First-principles data

According to r²SCAN on HSE06 geometries, Al on Zr's site in monoclinic ZrO2 (P21/c) (charge 0, spin 1/2, about C1 symmetry, nucleus: Zr with 7 O at 2.04 to 2.30 Å, 4.77 Å from the atom with the most spin) (remark: a lower, rearranged state exists; the isotropic part lacks core polarization; in a test radical the isotropic part was over 25% off the all-electron value) has an anisotropic component (A∥ − A_iso)/2 of the ⁹¹Zr hyperfine tensor of -0.60 MHz.